TaPt5Cu2 in I4/mmm by DFT-r2SCAN -> mean Bader basin volume (Ta) 11.5 Å³, mean Bader basin volume (Pt) 16.8 Å³, mean Bader basin volume (Cu) 10.4 Å³